With r2SCAN+rVV10, we obtain for ordered Ga0.5Al0.5GeSi2Te (space group R3m) a ΔE_f of -0.2 eV atom⁻¹. Calculations on FeB2O4 (space group I-4) with r2SCAN+U yield a ΔE_f of -2.3 eV atom⁻¹.